Simulation summary

The point defect O_i in ordered Hf0.5Zr0.5O2 in Pc (net magnetization 0 μB (q = +2), 1 μB (q = +1), metastable geometry for q = +1) was studied in r2SCAN (remark: one charge is never the lowest (negative U); from an extrapolated curve; such values missed their lab check), where its Franck–Condon shift d_FC in charge state +2, from the geometry of charge state +1 equals 4.36 eV and its HR factor, q = +2, starting at the q = +1 geometry equals 68. Hf0.5Zr0.5O2:(La,W) in the polar Pca2₁ phase, on 6.25% and 3.12% of cation sites respectively (zero pressure, one Zr15Hf14La2WO64 SQS) was studied in r2SCAN+rVV10, where its effective coordination number around W equals 6.0, its average length of bonds to W equals 1.958 Å, its effective coordination number around O equals 3.3 and its average length of bonds to O equals 2.134 Å. Within r2SCAN on HSE06 geometries, the (Nb_Hf–S_O) defect complex in monoclinic hafnium(IV) oxide in P2_1/c (charge 0, spin 1/2, on the O site with 3 Hf at a mean 2.08 Å, about C1 symmetry, nucleus: Hf with 6 O at 2.04 to 2.34 Å and 1 S at 2.38 Å, 4.41 Å from the atom with the most spin) is found to have a net spin within the atom's Voronoi cell of 0.011 electrons. Interstitial Zn in alpha-quartz GeO2 in P3121 (in the lowest form on its migration path) was studied in HSE06 (remark: a rival form or path lies close; not checked against measurements), where its minimum principal component of the elastic dipole tensor, charge state +2, Fermi level at the valence band maximum (positive for expansion) equals 0.4 eV, its intermediate principal component of the defect elastic dipole in charge state +2, Fermi energy at the valence-band maximum, positive for a defect that expands the host equals 2.1 eV and its maximum principal elastic dipole, charge +2, E_F − E_VBM = 0 (positive for expansion) equals 2.2 eV. The point defect Pt_i in ruthenium monosilicide in Pm-3m was studied in optB86b-vdW on r2SCAN geometries (remark: not checked against measurements; it pushes an atom of Si off its site), where its solution energy of Pt relative to bulk Pt equals 7.16 eV. Si on Al's site next to Zr on Al's site in α-Al2O3 in R-3c (in its lowest form at each charge) was studied in HSE06 (remark: not checked against measurements), where its Fermi level above E_V at which the stable charge state changes between 0 and -2, for a hydrostatic volume change of -1.5% equals 7.489 eV, its Fermi level above E_V at which the stable charge state changes between 0 and -2, for a hydrostatic volume change of +1.5% equals 7.250 eV, its CTL (0/-2) referenced to the valence band edge, -2% in-plane biaxial strain on (001) equals 7.734 eV, its CTL (0/-2) referenced to the valence band edge, +2% in-plane biaxial strain on (001) equals 6.798 eV, its (0/-2) charge transition level above the VBM at -1% strain under uniaxial stress along [100], most favorable defect orientation equals 7.431 eV and its (0/-2) charge transition level above the VBM at +1% strain under uniaxial stress along [100], most favorable defect orientation equals 7.266 eV. Within HSE06, a-La2O3/a-HfO2 interface with a nearby oxygen vacancy (4.9 Å deep in the a-La2O3 layer measured from interface 1, bonded to 4 La) (remark: one site in one model; this method missed its lab check) is found to have an isotropic part of the 139La hyperfine tensor at the atom with the largest spin, charge state +1 of 371.0 MHz. a single Ir adatom at an A step (with a square microfacet) of Re(0001) was studied in transition-state theory on r2SCAN+rVV10 (remark: this method missed its lab check on barriers), where its terrace diffusion hop rate per path at 25 °C equals 26 s⁻¹, its terrace diffusion hop rate per path at 100 °C equals 4200 s⁻¹, its terrace diffusion hop rate per path at 250 °C equals 1.4e+06 s⁻¹ and its terrace diffusion hop rate per path at 400 °C equals 3.5e+07 s⁻¹.